Computed values

[scalar-relativistic CCSD(T)] isolated system of one neutral silicon atom and one neutral arsenic atom, lowest electronic state found, classical scattering, repulsive part of the potential, vs. center-of-mass energy (remark: not checked against measurements): momentum transfer cross-section σ_mt at a collision energy of 100 eV = 3.30 Å², momentum transfer cross-section σ_mt at a collision energy of 300 eV = 1.89 Å², momentum transfer cross-section σ_mt at a collision energy of 1000 eV = 0.966 Å², momentum transfer cross-section σ_mt at a collision energy of 3000 eV = 0.447 Å²
[r²SCAN] a-InZnO (In:Zn = 1:1), O atom (bonded to 2 In and 2 Zn; to 3 In and 1 Zn without the defect; 2.35 Å from the defect) at an O vacancy holding two H (charge +2; as one H on metal and a hydroxyl; the missing O was bonded to 2 In and 1 Zn; nearest metals Zn at 1.9 Å, In at 2.0 Å, In at 2.3 Å, In at 3.2 Å and In at 3.4 Å) (remark: not checked against measurements; a learned potential made the glass; without the cell's charged background, about 0.2 eV higher per unit of positive charge; with the core hole its sign may differ): initial-state contribution to the O 1s binding energy shift from the average over O atoms in the defect-free film = 0.06 eV, initial-state chemical shift of the O 1s XPS binding energy from the same atom's defect-free value = 0.09 eV
[r2SCAN with HSE06 band edges] anatase TiO2, aluminum substitutional on titanium (remark: a charge may not be stable; the carriers may be the host's own; the host's gap is unsure; the carriers probably lie mostly on the host's atoms; this method missed its lab check): transition level ε(3+/2+) measured from the VBM = 0.25 eV, transition level ε(3+/2+) measured down from the CBM = 3.38 eV
[r2SCAN-D4//ωB97X-D3(BJ)] product-side complex on the gas-phase ligand-exchange pathway from WF6 + BH3 to WHF5 + BH2F, singlet state (remark: not checked against measurements): enthalpy at 298 K with respect to the infinitely separated reactants = -41.0 kJ mol⁻¹
[r2SCAN+rVV10 in VASP] H2 on 4H-polytype SiC(0001) whose top Si atoms each carry one OH, coverage 1.02 × 10¹⁴ cm⁻², molecular state (remark: not checked against measurements; an idealized termination): adsorption energy E_ads (negative = exothermic) = -0.05 eV
[optB88-vdW//rev-vdW-DF2] SiH3CH2CHCH2* on Si-terminated NiSi2(111) (remark: the same calculation in rev-vdW-DF2 missed its lab check on binding energies): Gibbs adsorption energy within the harmonic approximation at 200 °C and 10 Pa = 0.29 eV, Gibbs adsorption energy within the harmonic approximation at 300 °C and 10 Pa = 0.57 eV, Gibbs adsorption energy within the harmonic approximation at 400 °C and 10 Pa = 0.85 eV
[r2SCAN+rVV10] pristine GaN(10-10), etch step *NH2 + *NH → *N + NH3(g) (NH3 forming from NH2 and a neighbouring NH; once the site has reacted with 3 HF), cell area 0.99 nm² (remark: not checked against measurements; may include halogens' moves to other cations; other bonds change too; the initial surface may have a lower form): reaction energy (to the separated products, at the best site found) = 2.62 eV
[r²SCAN] ZrO2 in P42/nmc, #137, beryllium substitutional on zirconium (remark: this charge state isn't settled): shortest Be–O separation, defect charge +4 = 1.55 Å, displacement of Be from the lattice site in charge state +4 = 0.92 Å, shortest Be–O separation, defect charge +3 = 1.58 Å, displacement of Be from the lattice site in charge state +3 = 0.77 Å
[PBEsol ΔSCF on HSE06 geometries] GaN(0001) with an overlayer of Al2O3, Al atom (bonded to 4 O at 1.69 to 1.84 Å; 2.3 Å from the defect's centre; 1.8 Å into the amorphous Al2O3 from the interface at the Ga face (0001) of GaN) at an O vacancy (charge +2; 0.8 Å into the amorphous Al2O3 from the interface at the Ga face (0001) of GaN) in a stack (remark: atoms' shifts narrowly missed their lab check; one small model of the interface; the glass has partly ordered; includes a wider rearrangement of the stack; the frozen core made Al's shifts 12% off in test molecules): ΔE_B(Al 2p) relative to the same atom in the defect-free system = 0.82 eV, Al 2p initial-state shift referenced to the same atom without the defect = 0.75 eV, final-state term of ΔE_B(Al 2p) relative to the same atom in the defect-free model = 0.07 eV
[ωB97M-V//ωB97X-D3(BJ)] B + O⁻ dissociation channel of gas-phase BO⁻ (remark: not checked against measurements): dissociation energy at 0 K = 9.45 eV
[r²SCAN] fluorine substituting for oxygen in amorphous indium zinc oxide with In:Zn = 1:5, site: O, original coordination: 2 Zn (2.00, 2.11 Å) + 2 In (2.15, 2.21 Å), Fermi level: CBM, reference states: ½F2 and ½O2 (remark: a learned potential made the glass; not checked against measurements; one site in one model; in a larger cell the conduction band may take its electrons): formation energy of the defect in the -1 charge state = 0.25 eV
[r2SCAN+rVV10] bare W(110), reaction MoO2Cl2 → MoO2Cl* + Cl* at a full inhibitor layer of dichlorodimethylsilane (bound by SiMe2Cl2 → SiC2H6* + 2 Cl*; 2.0 per nm²), 1.48 nm² cell (remark: the inhibitors move aside, over an unknown barrier): Mo–Cl distance between the reacting atoms in the transition state = 2.68 Å, Mo–W distance between the reacting atoms in the transition state = 2.66 Å, Cl–W distance between the reacting atoms in the transition state = 2.69 Å
[HSE06-D3//r2SCAN+rVV10] BMe3 adsorbed on α-quartz SiO2(0001) with 9.7 geminal silanols per nm², coverage 0.70 × 10¹⁴ cm⁻², molecular state (remark: the same calculation in r2SCAN+rVV10 missed its lab check): adsorption energy E_ads (negative = exothermic) = -0.35 eV
[HSE] cuprite (Cu2O), interstitial silicon atom (remark: a lower state may be missing; a charge may not be stable; a further charge may be stable; this method missed its lab check): most positive stable charge state = 2 e
[r²SCAN] rhombohedral LaAlO3 in R-3c, N migration by the vacancy mechanism, path: the lowest for long-range travel, on O's site, paired with a vacancy of O, charge +1 (remark: an unconfirmed saddle; not checked against measurements): diffusion energy barrier = 1.26 eV
[LAK on r2SCAN geometries] Ge (Fd-3m) with Ga on 1.85% of the Ge sites (8.1×10²⁰ cm⁻³), periodic array of neutral dopants, at the undoped r2SCAN lattice, no spin-orbit coupling, conduction band edge taken at L (remark: not checked against measurements): VBM energy of the doped crystal relative to the pristine VBM, after alignment at the host cores = 0.116 eV, VBM spectral weight = 97 %, projection of the VBM state onto Ga = 3.3 %, change in CBM energy due to doping, with the host atom cores as reference = 0.067 eV, spectral weight P_Km(k) of the conduction band edge state = 98 %, Ga character of the CBM = 0.9 %
[ωB97M-V//ωB97X-D3(BJ)] the gas-phase dissociative ionization e⁻ + Ru(CO)3(py) → Ru(CO)2(py)⁺ + CO + 2 e⁻, py: pyridine (remark: not checked against measurements; far from the other functionals): thermochemical threshold at 0 K = 7.58 eV
[r2SCAN+rVV10] Mg-Hf co-doped wurtzite GaN with 8.33% Mg and 8.33% Hf on the cation sites, unstressed, disorder represented by a single Ga40Mg4Hf4N48 quasirandom cell (remark: not checked against measurements): static k value perpendicular to the c-axis at fixed strain = 9.87, clamped static relative permittivity along the c axis = 11.88
[r2SCAN with semicore states] amorphous In-Ga oxide (In:Ga = 3:1), O atom (bonded to 1 In and 2 Ga at 1.84 to 2.16 Å), defect-free, quenched sample 2 (remark: such values missed their lab check; a learned potential made the glass): ¹⁷O NMR quadrupolar coupling parameter C_Q = 5.34 MHz
[r²SCAN] amorphous In-Ga-Zn-O (In:Ga:Zn = 1:3:2), Ga atom (neighbours O at 1.87, 1.88, 1.90 and 1.90 Å; nearest metal Zn at 2.89 Å; 4.84 Å from the defect) at an O vacancy holding one H (charge 0; as H on metal; the missing O was bonded to 3 Ga; nearest metals Ga at 1.9 Å, Ga at 1.9 Å, Ga at 2.0 Å, Ga at 3.3 Å and Ga at 3.3 Å) (remark: not checked against measurements; a learned potential made the glass; it may ionize in a larger cell; this method's Ga and In couplings were 30 to 70% too small in two measured radicals; the isotropic part lacks core polarization; this form is never the stable one in HSE06): ⁶⁹Ga isotropic hyperfine coupling constant = 147 MHz, principal ⁶⁹Ga hyperfine coupling constant of smallest magnitude = 144 MHz, ⁶⁹Ga hyperfine tensor eigenvalue of second-largest magnitude = 144 MHz, largest-magnitude principal value of the ⁶⁹Ga hyperfine tensor = 154 MHz
[HSE] a Si dangling bond (backed by two O and one Si) with added H near the interface of SiO2 on Si0.75Ge0.25(110) strained to Si, 1.4 Å into the amorphous SiO2 from interface 1 (remark: one site in one model): net magnetic moment (spin only) in charge state 0 = 0.00 μ_B
[scalar-relativistic PBE0] isolated neutral Al–Al diatomic system, spin treatment: unrestricted, state: lowest found (remark: unlike r2SCAN's): N↑ − N↓ at 0.15 Å separation = 0.00
[HSE06 on r2SCAN geometries] InGaZnO4 (amorphous, low density, 5.24 g/cm³), O atom (bonded to 1 In, 1 Ga and 1 Zn at 1.85 to 2.11 Å), defect-free, melt-quenched sample 5 (remark: such values missed their lab check; a learned potential made the glass): ¹⁷O NMR quadrupolar coupling parameter C_Q = 5.77 MHz
[RPBE ΔSCF on r2SCAN+rVV10 geometries] Ir(111) surface with a 1/4 ML (2×2) oxygen overlayer in fcc hollow sites, Cl atom (bonded to Cl) of intact adsorbed Cl2, 0.98 nm⁻² coverage (remark: at best metastable, as a reacted form is lower): Fermi-referenced Cl 2p3/2 XPS binding energy calibrated to a single measured peak = 196.12 eV
[r²SCAN] 1.56 at.% Bi-substituted Ge (Fd-3m, impurity density 6.8×10²⁰ cm⁻³), periodically doped with neutral impurities, r2SCAN cell parameters from before doping, excluding SOC, CB edge read at the L point (remark: not checked against measurements): electron–dopant scattering potential (rms matrix element × cell volume) for states 0.96 Å⁻¹ apart and 0.02 eV from the band edge = 22 eV Å³
[transition-state theory on rev-vdW-DF2//r2SCAN+rVV10] bare cobalt(0001), reaction MoO2Cl2 → MoOCl2* + O* at a full inhibitor layer of ethanol (bound by EtOH → C2H5O* + ½ H2; 5.4 per nm²), less one molecule per cell,, A = 1.47 nm², P = 10 Pa (remark: not checked against measurements; its electronic state is in doubt; no saddle was found; the product can fall back, so it assumes a further step that takes 1 s; the products lie above the transition state; the reference layer relaxed to a lower form; with estimated vibrations): log10 of the net rate per site in s⁻¹ at 250 °C, ignoring competing reactions = -11.5, log10 of the net rate per site in s⁻¹ at 400 °C, ignoring competing reactions = -9.1, log10 of the net rate per site in s⁻¹ at 550 °C, ignoring competing reactions = -9.5
[PBEsol ΔSCF on r2SCAN+rVV10 geometries] pristine (001) facet of C54-type TiSi2, surface Ti atom (bonded to 7 Si, and to F and 2 C of the adsorbate; 0.2 Å above the adsorbate-free surface's top heavy atom) beside reacted hexafluorobutadiene (split into C4F3 (on Si and Ti) and 3 × F (on Ti)), 0.64 nm⁻² coverage (remark: its lab check passed, but had no case like this; the thin slab distorts; the surface is metastable, as it has a lower form; other products may be lower): E_B(Ti 2p3/2) − E_B(substrate Ti 2p3/2) = 1.11 eV
[rev-vdW-DF2] Cl-elimination step SiCl3N(C(CH3)(NCH3))(CH3)(ad) → SiCl2N(C(CH3)(NCH3))(CH3)(ad) + Cl(ad) on the Ru/Si termination of CsCl-structure RuSi(110) (remark: this method missed its lab check): TS energy vs. gas-phase reactant = 0.02 eV
[PBEsol ΔSCF on r2SCAN+rVV10 geometries] clean NiAl(110) surface, C atom (bonded to 3 H and Al; one of 2 alike) of intact adsorbed AlHMe2, 1.08 nm⁻² coverage (remark: not checked against measurements; partly dissociated, with a bond stretched by over 18%): core-level C 1s binding-energy shift (relative to C bonded to 3 H and Al in gaseous AlHMe2, after adding the adsorbate-free surface's work function) = -1.88 eV
[HSE] zincblende SiGe in F-43m, #216, phosphorus substitutional on germanium next to the silicon vacancy, an ordered alloy, charge -1, spin 1, about C3v symmetry, nucleus: Ge with 3 Si at 2.41 to 2.43 Å, with the most spin, mean of 3 alike (remark: the ground state is unsure): spin density integrated over the atom's Voronoi cell = 0.312 electrons, net s-electron spin within the atom's projector augmented-wave sphere = 0.064 electrons, atomic p spin population ρ_p (PAW sphere) = 0.126 electrons, d-orbital spin population in the atom's PAW sphere = 0.002 electrons
[r²SCAN] monoclinic (P21/c) ZrO2 with Ba on 3.12% of the cation sites and compensating vacancies on 1.56% of the O sites, clamped to the polar phase's (111) plane at +1% biaxial strain, in its own lowest orientation, one quasi-random Zr31BaO63 cell (remark: not checked against measurements): energy difference from the polar Pca2_1 film, E − E_film(Pca2_1) = 21.3 meV per formula unit
[r²SCAN] interstitial O at the Σ3 (111)[1-10] symmetric tilt grain boundary in CsCl-type RuAl, one solute atom per 0.62 nm² (remark: not checked against measurements; the fracture surfaces are metastable): Rice-Wang strengthening energy per solute atom (positive = strengthening, negative = embrittling), solute left at its as-cleaved site = -1.28 eV, ΔW_sep (solute at its as-cleaved surface site) = -0.33 J m⁻², free-surface segregation energy from an interstitial site in bulk RuAl (negative if bound), solute left where the cleavage finds it = -1.90 eV